rhombohedral C3 Ga2 Ti5 (R3̄m, no. 166) was studied in r2SCAN meta-GGA, where its E_form equals -0.90 eV/atom.

Within r2SCAN meta-GGA, tetragonal Ni2 Ru1 Sc6 (I4/mcm, no. 140) is found to have a G of 21 GPa and an E of 58 GPa.

Within r2SCAN meta-GGA, Ti3TaGe2C2 (P3m1) is found to have a bulk modulus of 181 GPa.

Within HSE06 hybrid DFT, orthorhombic Cu1 Fe1 O6 Pb2 Sr2 (Pnc2, no. 30) is found to have a calculated energy band gap of 2.45 eV.